Computed values

According to G₀W₀@r2SCAN + r2SCAN relaxation energies, As on the Zr site in ordered Hf$_{0.5}$Zr$_{0.5}$O$_{2}$ [P$\bar{1}$] (chemically ordered alloy) (remark: the host's gap may be too narrow; not converged with the cell's size; not checked against measurements) has a transition level (+/-) above E$_{v}$ of 2.31 eV.
At the HSE06 level, C on S's site beside a vacancy of S across the layer in free-standing monolayer 2H-WS2 (remark: such values missed their lab check) shows a donor level (+/0) above E$_{v}$ of -0.21 eV, a donor level (+/0) below E$_{c}$ of 2.57 eV, a defect level ε(+1/0) with respect to the vacuum level of -6.33 eV, an acceptor level (0/-) above E$_{v}$ of 1.94 eV, an acceptor level (0/-) below E$_{c}$ of 0.42 eV and a defect level ε(0/-1) with respect to the vacuum level of -4.17 eV.
According to DD-RSH-CAM, Bi on the Hf site in polar orthorhombic HfO$_{2}$ [Pca2$_{1}$] (remark: spin-orbit coupling matters here, and is left out; this method missed its lab check) has a transition level (+/-) above E$_{v}$ of 2.74 eV and a transition level (+/-) below E$_{c}$ of 4.36 eV.
Measurements on Si (Fd-3m) find a defect level below the conduction band of 0.13 eV (for B, interstitial, donor, (0/+), negative U) and a defect level below the conduction band of 0.13 eV (for B, interstitial B, single donor (0/+), negative-U). At the r2SCAN level, interstitial B in diamond cubic Si [Fd-3m] (net spin 0 μB at charge +1 and 1 μB at charge 0) (remark: one charge is never the lowest (negative U); this method missed its lab check) shows a donor level (+/0) above E$_{v}$ of 0.70 eV and a donor level (+/0) below E$_{c}$ of 0.08 eV.